bilayer of H-WSTe (S-W-Te from the bottom) in AbA BcB stacking, sites lettered from the bottom, anions in capitals / r2SCAN+rVV10 (remark: not checked against measurements; rough, as the gap is nearly or fully closed) / valence band maximum relative to the vacuum above (at Γ): -3.200 eV / share of the valence band maximum on layer 1 from the bottom: 97 % / share of the valence band maximum on layer 2 from the bottom: 3 % / conduction band minimum relative to the vacuum above (at K): -3.120 eV / share of the conduction band minimum on layer 1 from the bottom: 0.00 % / share of the conduction band minimum on layer 2 from the bottom: 100 %
Ag(111)-supported Sb2 cluster, lowest form found, unreacted with the surface / DFT (PBEsol) (remark: the same calculation in r2SCAN+rVV10 missed its lab check) / binding energy per atom against isolated adatoms (positive if bound): 0.24 eV / energy to detach one atom as an isolated adatom: 0.48 eV / binding energy per atom against free atoms (positive if bound): 3.23 eV